Calculations on YAgSTe in Pmm2 with PET-OMat-S+D3(BJ) (machine-learned potential) yield a lowest optical phonon at the zone centre (negative if imaginary) of 65.43 cm⁻¹.
Calculations on ZrSi5C6 in P3m1, no. 156 with PET-OMAD-S (machine-learned potential) (remark: without LO-TO splitting) yield a highest zone-center phonon of 882 cm-1.
With optB88-vdW, we obtain for Cd3Na2Te4 in P-43m, no. 215 a volume of 35.6 Å³/atom.
Calculations on Cu7LiO4 in C2/m, no. 12 with MACE-MPA-0 (machine-learned potential) (remark: without LO-TO splitting) yield a highest zone-center phonon of 723 cm-1.
Calculations on SnHfS4 in C2/m, no. 12 with rev-vdW-DF2 yield a formation energy of -1.06 eV/atom.
Calculations on niobium(IV) sulfide (NbS2) in Pa-3, no. 205 (8 GPa) with PBEsol (remark: doubtful: it includes the strain energy of another functional's geometry) yield an enthalpy relative to the trigonal prismatic (2H) structure of 404.7 meV/atom.
With LDA, we obtain for PbHgPt10Si2 in Pmmm, no. 47 (-1% (100) biaxial strain) a density of states within about 0.4 eV of the Fermi level of 0.439 states/eV per atom.
With HSE06@PBE, we obtain for Sn3S2Se in P-3m1, no. 164 (cell parameters taken from Pb3S2Se) (remark: doubtful: the step to a band edge, which was taken from another method's bands, may not hold here) a theoretical band gap of 0.00 eV.
Calculations on antiperovskite InTi3C in Pm-3m, no. 221 with PBE yield a volume of 15.3 Å³/atom.
With PBE+D3(BJ), we obtain for AlB3N4 in Imm2, no. 44 a volume of 9.9 Å³/atom.
Calculations on zinc(II) chloride (ZnCl2) in R-3m, no. 166 (cell parameters taken from NiCl2) with rev-vdW-DF2 (remark: without LO-TO splitting) yield a highest zone-center phonon of 272 cm-1.
With LDA, we obtain for Mn3Co3Si2 in P-4m2 a density of states within about 0.2 eV of the Fermi level of 1.013 states/eV per atom, a spin polarisation near the Fermi level of -32.00 % and a largest spin moment on one atom of 2.517 μB.
Calculations on ilmenite-type MnSnO3 in R-3 (+3% biaxial strain in the (0001) plane) with SCAN yield a largest spin moment on one atom of 4.517 μB.
With PBEsol, we obtain for Zr2SnCGe2 in I-4m2, no. 119 a lattice constant a of 3.978 Å, a lattice constant c of 17.62 Å, a density of 5.460 g/cm³ and a mean distance to the nearest neighbour of 2.396 Å.
With PET-OMat-S (machine-learned potential), we obtain for Fe2P-type dipalladium silicide a lowest optical phonon at the zone centre (negative if imaginary) of 19.89 cm⁻¹.
Calculations on MgCdTe2 in P3m1, no. 156 with PBE yield a density of 4.599 g/cm³, a mean distance to the nearest neighbour of 2.838 Å, a lattice constant a of 4.644 Å, a lattice constant c of 30.30 Å and a mean distance from the Mg site to its 4 nearest neighbours of 2.826 Å.